First-principles data

Crystal	Case	Theory	Remark	Energy relative to AbBcA BcAaB stacking [meV per unit cell]	Interlayer spacing between the facing atomic planes [Å]
bilayer of α-In2Se3-type Al2Se3 (fourfold side up) on α-In2Se3-type Al2Se3 (fourfold side down) midway between AbBcA BcAaB and AbBcA CaBbC stacking	sites labeled bottom to top, uppercase for anions and lowercase for cations	r²SCAN+rVV10	not checked against measurements	16.64	3.446